We ran r²SCAN + T-matrix and Boltzmann transport on silicon-site tin (Sn_Si) in beta-silicon nitride (q = -2, Sn relaxed into a vacancy–Sn_i-like complex, phonon–electron scattering omitted, n_def = 1 × 10^20 cm^-3, directional avg.) (remark: this method missed its lab check on dopants that give free carriers; the defect's scattering is probably a little low; this method makes the pure crystal's conductivity far too high) and found that its extra thermal resistivity at T = 300 K is 11 m K/kW.